Simulation summary

compound  space group  system  functional  work function [eV]
tetragonal Co₈Si  I4/mmm  (110) slab, 20.8 Å film  r2SCAN+rVV10  4.48
hexagonal Hf₃Ti₃Ge₂Si  P6̄2m  (101̄0) slab, 6.0 Å film  HSE06  3.91